Computed values

1. tetragonal Ag2TiZrSi4 (space group P4mm): PET-OMAD-S (machine-learned potential) formation energy -0.40 eV/atom
2. cubic CdSe (space group F-43m), under biaxial strain of +2% in the (110) plane, other dimensions fixed: EV93 calculated band gap 1.08 eV [experiment: unstrained CdSe (sphalerite, F-43m): band gap 1.7 eV (300 K, direct)]
3. monoclinic Sn2Ge2SSe3 (space group Pm), under biaxial strain of +1% in the (001) plane: r²SCAN+rVV10 lattice constant a 4.582 Å, lattice constant b 3.956 Å, density 5.377 g/cm³, mean distance to the nearest neighbour 2.607 Å, shortest distance from Sn to its first shell of neighbours 2.622 Å, longest distance from Sn to its first shell of neighbours 2.755 Å
4. hexagonal NbLaSi3 (space group P63/mmc): r²SCAN formation energy -0.68 eV/atom
5. monoclinic AgCuLa2Zn2P4 (space group Cm): r²SCAN mean distance from the Zn site to its 4 nearest neighbours 2.494 Å
6. monoclinic CdZn3Be2Se2Te4 (space group C2), uniaxial strain ∥ [100]: -1%: HSE (remark: without LO-TO splitting) highest zone-center phonon 468 cm-1
7. monoclinic Al3MoTi2 (space group P2/m): WC calculated band gap 0.00 eV
8. rhombohedral SbN9 (space group R-3), at a pressure of 4 GPa: HSE06+D3(BJ) volume 12.5 Å³/atom
9. rhombohedral HgNa3F6 (space group R3): SevenNet-l3i5 (machine-learned potential) lowest optical phonon at the zone centre (negative if imaginary) 113.5 cm⁻¹
10. monoclinic WTa2O8 (space group Cm), under biaxial strain of +2.25% in the (001) plane: r²SCAN lowest optical phonon at the zone centre (negative if imaginary) -310.2 cm⁻¹
11. ZnCd4SSeTe3 (space group Cm): GGA-PBEsol electron effective mass 0.06 m_e
12. hexagonal Al6Zn2Ru (space group P-62m): GGA-PBEsol formation energy -0.19 eV/atom
13. orthorhombic AuYLaGe (space group Amm2): optB88-vdW calculated band gap 0.00 eV
14. AlB2N2P (space group I-4m2): PET-OMAD-S (machine-learned potential) formation energy -0.67 eV/atom
15. hexagonal Cu4LaBa (space group P6/mmm), lattice fixed to that of BaLaZn4: PET-OMat-S (machine-learned potential) lowest optical phonon at the zone centre (negative if imaginary) 32.06 cm⁻¹
16. triclinic PdSe2Br6 (space group P-1): r²SCAN+D3(BJ) volume 30.7 Å³/atom
17. cubic Ga2Cd6N (space group Fm-3m): PET-OMAD-S (machine-learned potential) shear modulus (Hill average) 18.88 GPa, Young's modulus (Hill average) 51.80 GPa, elastic constant C11 98.27 GPa, elastic constant C12 51.93 GPa, elastic constant C44 16.46 GPa, Poisson's ratio (Hill average) 0.372
18. monoclinic Pb2CaBr6 (space group C2/m): vdW-DF-C09 shear modulus (Hill average) 9.61 GPa, Young's modulus (Hill average) 25.67 GPa, Poisson's ratio (Hill average) 0.335
19. monoclinic ZrAuCsF6 (space group C2): PET-MAD-S 1.6 (machine-learned potential) lowest optical phonon at the zone centre (negative if imaginary) -159.0 cm⁻¹
20. HfSiO4 (space group I41/amd), -3% uniaxial strain along [110]: r²SCAN lattice constant a 6.545 Å, lattice constant c 5.994 Å, density 7.008 g/cm³, mean distance to the nearest neighbour 1.701 Å, shortest distance from O to its first shell of neighbours 1.621 Å, longest distance from O to its first shell of neighbours 1.621 Å [experiment: unstrained HfSiO4 (tetragonal, I41/amd): density 7 g/cm³ (298 K); unstrained HfSiO4 (zircon, I41/amd): a = 6.569, c = 5.967 Å]
21. orthorhombic Sr3BaH4P4 (space group Imm2): r²SCAN formation energy -0.83 eV/atom
22. rhombohedral CuBeSb (space group R-3m): r²SCAN calculated band gap 0.00 eV
23. orthorhombic AlVCdO4 (space group Imma): r²SCAN highest zone-centre vibration of the computed cell 725.9 cm⁻¹, largest spin moment on one atom 1.658 μB
24. tetragonal SnCaTe2 (space group P4/mmm): SOGGA11 (remark: without LO-TO splitting) highest zone-center phonon 195 cm-1
25. C2H3AgClN (space group P21/m), at 3 GPa: PET-OMat-S+D3(BJ) (machine-learned potential) lowest optical phonon at the zone centre (negative if imaginary) 45.39 cm⁻¹
26. orthorhombic CuCa2Si (space group Amm2), lattice fixed to that of Ca2IrSi: GGA-PBEsol electron-phonon coupling constant λ 0.429, electrons' mean free path at 300 K 4.440 nm
27. RhCu2Al (space group P4/mmm): MACE-MPA-0 (machine-learned potential) shear modulus (Hill average) 56.34 GPa, Young's modulus (Hill average) 152.4 GPa, elastic constant C11 205.9 GPa, elastic constant C12 186.0 GPa, elastic constant C13 131.2 GPa, elastic constant C33 243.4 GPa
28. monoclinic Pd4YNdLa2 (space group Cm): PET-OMat-S (machine-learned potential) volume 24.7 Å³/atom
29. MgAuZn2 (space group I-4m2): GGA-PBEsol elastic Debye temperature 226.2 K
30. tetragonal Ru2MoZr3 (space group P4/mmm): r²SCAN (remark: without LO-TO splitting) highest zone-center phonon 264 cm-1
31. tetragonal Al3AgNi2 (space group P4/mmm): PET-OMat-S (machine-learned potential) (remark: without LO-TO splitting) highest zone-center phonon 337 cm-1
32. chalcopyrite InCuTe2: r²SCAN lattice constant a 6.233 Å, lattice constant c 12.49 Å, density 5.937 g/cm³, mean distance to the nearest neighbour 2.645 Å, shortest distance from Cu to another atom 2.585 Å [experiment: a = 6.179, c = 12.36 Å (tetragonal), density 6.1 g/cm³ (chalcopyrite)]